First-principles data

With r²SCAN, we obtain for Ni5U in No. 216 a shear elastic modulus of 80 GPa and an E of 211 GPa.

With r²SCAN+rVV10, we obtain for AsHgSbSn3 in No. 11 a degree of elongation of the equilibrium particle shape of 1.02, a flatness of the minimum-surface-energy crystal shape of 1.2, a Wulff area ratio A_{hkl}/A_total for the dominant form of 24 %, a ⟨γ⟩_Wulff of 0.50 J/m^2, a ΔEf (5 nm particle) of 0.136 eV/atom and a sphericity Ψ of the equilibrium particle shape of 0.93.

With r²SCAN+rVV10, we obtain for AlLiMg2Se3Te in No. 31 a cell volume per atom of 26.2 Å^3/atom.

Calculations on cubic double perovskite Ba2O6UZn with HSE yield a net magnetic moment μ of 0.00 μB/atom.

Calculations on As2Cu4Li in No. 166 with r²SCAN yield a ρ of 6.60 g cm⁻³, a signed distance to the hull of all other phases (positive above) of 11 meV per atom, an atomization energy per atom of 3.45 eV/atom and an electronic density of states at the Fermi level N(EF) of 0.28 per eV per atom.

Calculations on a (1-10) slab of Cd7Mg13Se35SnZn14 in No. 1 with r²SCAN yield a surface energy σ of 0.49 J/m^2.

Calculations on Ca3GeSe2S2 in P31 with r²SCAN+rVV10 yield a shear elastic modulus of 31 GPa and an E of 77 GPa.

With HSE, we obtain for CuGaTe4Zn2 in No. 82 a calculated band gap of 1.48 eV.